{"formula": "3C-SiC", "xc": "MACE-MPA-0 (machine-learned potential)", "energy relative to the P63mc (form 1) structure [meV/atom]": -2.47}